We ran PBEsol on tetragonal CaAgO2 (P4/mmm, no. 123) (in the SrAgO2 lattice) and found that its lowest optical phonon at the zone centre (negative if imaginary) is -118.6 cm⁻¹.

When rhombohedral In5NP2As2 (R3m, no. 160) (-2.4% equibiaxial strain in (0001)) is calculated with PBEsol, the lowest optical phonon at the zone centre (negative if imaginary) is 29.56 cm⁻¹.

We ran PET-OMAD-S (machine-learned potential) on La6SbAs3Se2 (C2) and found that its lowest optical phonon at the zone centre (negative if imaginary) is 61.69 cm⁻¹.

We ran r²SCAN on Ti3MnFe2 (P4/mmm) (at 8 GPa) and found that its lowest optical phonon at the zone centre (negative if imaginary) is 133.2 cm⁻¹.